r2SCAN gives Si:Ga (N_Ga = 10^19 cm⁻³, T<sub>growth</sub> = 1100 °C) (remark: an upper limit) a common logarithm of the compensating charge per cubic centimetre of 12.
GGA-PBE predicts that Pa<sub>3</sub>O<sub>4</sub>N<sub>2</sub>Br (space group R-3m) has a V/N of 15.4 A^3/atom.
r2SCAN+U gives Ni<sub>3</sub>LiO<sub>6</sub> (space group C2/m) (remark: the magnetic order is undecided) a maximum local magnetic moment of 0.93 μB, a magnetization of 0.12 T and an energy change from FM to the most stable non-FM ordering of 0.0 meV per magnetic atom.
HSE (33% exact exchange) with PBEsol spin-orbit shift predicts that a crystal of AlSb with zinc doping of 10^18.8 per cm³, thermally annealed at 400 °C following 800 °C growth at anion share 0.9 under hydrogen at 10^−1 bar has an E<sub>A</sub> − E<sub>V</sub> of 0.0337 eV.
r²SCAN gives Li6CaB8O16 (space group P2) an E<sub>compound</sub> − E<sub>competing</sub> phases of 52 meV/atom.
PBE hop and exchange barriers with kinetic Monte Carlo predicts that Cu on Rh(100), at 440 K and 0.2 ML/s has an atoms exchanged into the seed of 0.0 %.
r²SCAN gives B4Co4Dy (space group #137) a ΔH<sub>f</sub> of -0.44 eV per atom.
r²SCAN predicts that Li2Al3AsO8 (space group R-3m) has a V/N of 9.1 A^3/atom.
HSE06 with spin-orbit coupling predicts that Ba<sub>3</sub>S<sub>2</sub>F<sub>2</sub> (space group R-3m) has a HSE06 band gap including spin-orbit coupling of 3.78 eV, a spin splitting at the top of the valence band with the HSE06 hybrid functional of 0.000 meV, a Rashba parameter at the valence band maximum (HSE06) of 0.00 eV Å, a conduction-band-edge spin splitting calculated with HSE06 of 0.000 meV, an α<sub>R</sub> (CBM, HSE06) of 0.00 eV Å and a valley splitting at the valence band maximum (HSE06) of 0.000 meV.
the learned potential PET-MAD (on structures that it relaxed and DFT didn't) gives perovskite sodium magnesium hydride (ion: H, by: vacancy) a H vacancy migration barrier from a machine-learned potential of 0.28 eV and a ML-potential V_H diffusion barrier E<sub>mig</sub> for transport in all three directions of 0.30 eV.
r2SCAN+rVV10 gives ThSnF6 (space group P21/m) a net spin moment of 0.00 μB per atom.
GGA-PBE predicts that H2N–Si–CH2–Si–OH dimers at −1% strain has a strain and steric energy of 0.24 eV per dimer and an IP of 3.82 eV.